According to DFT (r2SCAN), NaAlS$_2$ (R$\bar{3}$m) has a calculated smallest valence-to-conduction band separation at the same k-point of 3.63 eV.

According to DFT (r2SCAN), a (221)-oriented Gd$_3$HfO$_5$N surface (Cmc2$_1$) has a surface energy σ of 1.22 J/m².

According to r2SCAN+rVV10, the (10-1) surface of Ag2Pd7F18 (P21/c) has an E$_{vac}$ − E$_F$ of 6.67 eV.

According to DFT (r2SCAN), Na$_2$Nb$_3$O$_6$ (P6$_3$/mcm) has a bulk modulus of 129 GPa.

According to DFT (r2SCAN), a (211)-oriented pyrochlore Lu$_2$Ge$_2$O$_7$ surface (Fd$\bar{3}$m) (atoms: as cut, against: GaAs) has a depth of the valence band maximum below the vacuum level in semilocal DFT of 6.15 eV, an electron affinity E$_{ea}$ calculated with a semilocal XC functional of 2.13 eV, an electron injection barrier from GaAs (non-hybrid DFT) of 2.02 eV, a semilocal valence band offset (hole barrier) from GaAs of 1.03 eV and a barrier height min(Φ$_e$, Φ$_h$) from GaAs at the semi-local DFT level of 1.03 eV.

According to DFT (r2SCAN), dilute-limit Cu incorporation in V$_2$GaC MAX phase has a solution energy of Cu of 0.24 eV, a solution enthalpy ΔH$_{sol}$ of Cu at the solid solubility limit of 0.24 eV, a Cu impurity relaxation volume Ω$_{rel}$ of -1.3 Å3 and a solution enthalpy difference (at saturation minus from the element) of 0.00 eV.

According to r2SCAN+rVV10, Zn$_4$N$_2$ClF (I$\bar{4}$2m) has a magnetic moment of 0.00 μB per atom.

At the DFT (r2SCAN) level, NbO$_2$Br (P4/n) shows a V/N of 21.4 Å³ per atom.

At the DFT (r2SCAN) level, the (100) surface of Li2NiMn3O8 (P4332) (on: anion) shows an energy of adsorption E$_{ad}$ of H bound to an anion of -1.15 eV.

At the DFT (r2SCAN) level, Sc$_2$Ti$_5$O$_{13}$ (Cmcm) shows a bulk modulus of 183 GPa.

At the the study of a defect (r2SCAN+rVV10, against HSE06's band edges) level, the H$_{\mathrm{i}}$ defect in Ca$_2$MgSnTe$_4$ (R$\bar{3}$m) shows a defect formation energy (DFE) with E$_F$ at the center of the band gap, under defect-favoring growth conditions of 1.52 eV.

At the r2SCAN+rVV10 level, a (011)-oriented Y$_2$CdSe$_4$ surface (Pnma) shows a surface energy σ of 0.71 J/m².

At the DFT (r2SCAN) level, La$_2$AlO$_3$N (I4mm) shows a crystallographic density D$_x$ of 6.71 g/cm^3, an energy relative to competing phases of 48 meV atom⁻¹ and an E$_{coh}$ of 6.59 eV/atom.

According to G0W0 from r2SCAN (with r2SCAN's spin-orbit coupling added), Rb2Na4Ba6Sr3Te12 (P4/mmm) has a calculated min. direct gap (G0W0, incl. SOC) of 2.85 eV and a calculated energy difference between the lowest direct and fundamental quasiparticle gaps (G₀W₀ including spin–orbit coupling) of 0.00 eV.

According to the study of doping limits (r2SCAN, against HSE06's band edges), Tl$_9$GaTi$_3$O$_{12}$ (Pm) has a p-type doping limit relative to the valence band maximum of 1.14 eV, an n-type doping limit (E$_{CBM}$ − E$_F$) of 0.88 eV and a lower of the two doping limits, each measured into the gap from its band edge of 0.88 eV.

At the DFT (r2SCAN) level, LuZn$_8$Co$_{15}$S$_{32}$ (R3m) shows a heat of formation of -0.66 eV/atom.

At the DFT (r2SCAN) level, a (100)-oriented Ni$_4$H$_3$ surface (I4/mmm) shows an E$_{vac}$ − E$_F$ of 4.85 eV.

According to hybrid DFT (HSE06), Zn$_{15}$PdTe$_{15}$ (Pmm2) has a bandgap calculated with spin–orbit coupling (SOC) of 1.27 eV.

At the DFT (r2SCAN) level, Li$_3$Cu$_3$Zn$_2$Al$_6$SeS$_{13}$ (P1) shows a calculated smallest valence-to-conduction band separation at the same k-point of 2.33 eV and a bandgap calculated with spin–orbit coupling (SOC) of 2.26 eV.

At the revTPSS level, La$_2$Ir (R$\bar{3}$m) shows a V/N of 30.6 Å³ per atom.

At the DFT (r2SCAN) level, BaZrN$_2$ (Pna2$_1$) shows a modulus of elasticity in shear of 29 GPa and an E-modulus of 78 GPa.

According to r2SCAN+rVV10, Be3ReO2(OH)N2 (Pm) has a crystallographic density D$_x$ of 6.30 g/cm^3, an energy relative to competing phases of 29 meV atom⁻¹ and an E$_{coh}$ of 5.91 eV/atom.

At the DFT (r2SCAN) level, Nb$_5$NiGe$_3$ (P6$_3$/mcm) shows a crystallographic density D$_x$ of 8.55 g/cm^3, an energy relative to competing phases of 54 meV atom⁻¹, an E$_{coh}$ of 5.86 eV/atom and a density of states at the Fermi energy of 0.45 per eV per atom.

According to DFT (r2SCAN), a (010)-oriented FeB surface (Cmcm) (slab: large) has an adsorption energy E$_{ads}$ of H at the r2SCAN level of -0.03 eV.

At the DFT (r2SCAN) level, orthorhombic SmCu(CN2)2 (Pbcn, #60) shows a crystallographic density D$_x$ of 4.03 g/cm^3.

At the DFT (r2SCAN) level, ZrGe (Fm$\bar{3}$m) shows a crystallographic density D$_x$ of 6.65 g/cm^3, an E$_{coh}$ of 5.64 eV/atom and a density of states at the Fermi energy of 0.198 per eV per atom.

At the DFT (r2SCAN) level, a (130)-oriented TiNbGaGe$_3$ surface (C2) shows a surface energy σ of 1.50 J/m².

According to DFT (r2SCAN), ZrNiPd$_2$ (P6$_3$/mmc) has a V/N of 15.0 Å³ per atom.

At the hybrid DFT (HSE06) level, Sr$_2$BeS$_3$ (Pnma) shows a V/N of 22.1 Å³ per atom.

According to DFT (r2SCAN), a (02$\bar{2}$1)-oriented Co$_2$Al$_2$Ge surface (P$\bar{3}$m1) (non-spin-polarized) has an E$_{vac}$ − E$_F$ of 4.48 eV.

According to DFT (r2SCAN), Ti$_4$Ni$_3$Pd$_9$ (P6$_3$/mmc) has a bulk modulus of 200 GPa.

At the r2SCAN+U level, Y$_3$MoO$_6$ (R$\bar{3}$) shows a largest atomic magnetic moment of 1.82 μ_B, a magnetic polarization J of 0.00 T and a lowest energy among non-FM spin configurations, referenced to FM of -1 meV per magnetic atom.